{"compound": "NiMg2Br6", "space_group": "C2/m, monoclinic", "method": "DFT-LDA", "calculated E_gap [eV]": 0.78}
{"compound": "Al2Ga2Yb", "space_group": "I4/mmm, tetragonal", "method": "rVV10", "average DOS within approximately ±0.2 eV of the Fermi level [states/eV per atom]": 0.308}
{"compound": "Hf4InSn", "space_group": "P4/mcc", "system": "(101) surface, 4.3 Å film", "method": "r²SCAN", "E_vac − EF [eV]": 4.13}
{"compound": "Ga2CoFe4", "space_group": "R-3m, rhombohedral", "system": "manganese substitutional on iron (Mn_Fe) (next to 3 Co, 7 Fe and 4 Ga), 1 in 16", "method": "r²SCAN", "energy of substitution [eV]": -0.14}